| Formula | Symmetry | System | Method | Remark | Principal ¹⁴N hyperfine value (smallest in size) [MHz] | Principal ¹⁴N hyperfine value (middle in size) [MHz] | Principal ¹⁴N hyperfine value (largest in size) [MHz] | Core-polarization part of the isotropic ¹⁴N hyperfine coupling [MHz] |
|---|---|---|---|---|---|---|---|---|
| beta-Si$_3$N$_4$ | - | Mg–O defect pair ($\mathrm{Mg_{Si}}$–$\mathrm{O_{i}}$), charge -1, spin 1/2, about Cs symmetry, nucleus: N with 1 O at 1.34 Å, 2 Si at 1.79 Å and 1 Mg at 2.22 Å, 1.34 Å from the atom with the most spin | DFT-HSE06 | - | -0.01 | -0.13 | 44.4 | -13.8 |
| monoclinic HfO2 | P21/c | In on Hf's site next to N on O's site, charge +1, spin 1/2, on the O site with 3 Hf at a mean 2.08 Å, about C1 symmetry, nucleus: N with 1 O at 1.39 Å and 2 Hf at 2.14 to 2.25 Å, part of the defect and with the most spin | DFT-HSE06 | - | -6.12 | -8.47 | 114 | -40.4 |
| h-BN | P63/mmc | Be on B's site next to C on N's site, at the measured lattice, charge 0, spin 1, about C2v symmetry, nucleus: N with 2 B at 1.41 to 1.42 Å and 1 Be at 1.51 Å, 2.75 Å from the atom with the most spin, mean of 2 alike | DFT-HSE06 | the ground state is unsure | 2.04 | 2.50 | 6.00 | -1.20 |
| MgO | Fm-3m | B on Mg's site next to N on O's site, charge -1, spin 1/2, about Cs symmetry, nucleus: N with 1 B at 1.42 Å and 5 Mg at 2.09 to 2.21 Å, part of the defect, 1.42 Å from the atom with the most spin | DFT-HSE06 | this charge is never the stable one | 18.8 | 20.9 | 29.4 | -1.64 |
| AlN | - | C–Ga defect pair ($\mathrm{C_{N}}$–$\mathrm{Ga_{Al}}$), charge 0, spin 1/2, about C1 symmetry, nucleus: N with 4 Al at 1.89 to 1.92 Å, 3.01 Å from the atom with the most spin | DFT-HSE06 | - | 3.68 | 3.75 | 13.3 | -3.02 |
| ordered Hf$_{0.5}$Zr$_{0.5}$O$_2$ | #7 | Ga–N defect pair ($\mathrm{Ga_{Hf}}$–$\mathrm{N_{O}}$), polar orthorhombic phase, Hf and Zr in alternate (001) planes, charge +3, spin 1/2, on the O site with 1 Hf and 2 Zr at a mean 2.11 Å, about C1 symmetry, nucleus: N with 2 O at 1.30 to 1.35 Å and 1 Ga at 1.93 Å, part of the defect and with the most spin | DFT-HSE06 | - | 10.6 | 11.9 | 110 | -31.9 |
| wurtzite GaN | P63mc | Ru on Ga's site, charge -1, spin 2, about Cs symmetry, nucleus: N with 3 Ga at 1.90 Å and 1 Ru at 2.15 Å, 2.15 Å from the atom with the most spin, mean of 2 alike | DFT-HSE06 | the ground state is unsure | 3.61 | 4.54 | 6.35 | -1.54 |
| anatase TiO2 | I41/amd | F on O's site next to N on O's site, charge +1, spin 1/2, about Cs symmetry, nucleus: N with 3 Ti at 2.00 to 2.05 Å, part of the defect and with the most spin | DFT-HSE06 | this charge is never the stable one | -15.4 | -15.6 | 94.4 | -38.8 |
| Si$_2$N$_2$O | #36 | N–N defect pair ($\mathrm{N_{O}}$–$\mathrm{N_{O}}$), charge -1, spin 1/2, about Cs symmetry, nucleus: N with 3 Si at 1.72 to 1.73 Å, 2.65 Å from the atom with the most spin, mean of 2 alike | DFT-HSE06 | this charge is never the stable one | 5.76 | 5.85 | 14.4 | -2.60 |
| Ge | - | N–Si defect pair ($\mathrm{N_{Ge}}$–$\mathrm{Si_{Ge}}$), at the measured lattice, charge 0, spin 1/2, about Cs symmetry, nucleus: N with 1 Si at 1.80 Å and 2 Ge at 1.99 to 2.00 Å, part of the defect, 3.02 Å from the atom with the most spin | DFT-HSE06 | - | 36.2 | 36.4 | 46.6 | -2.94 |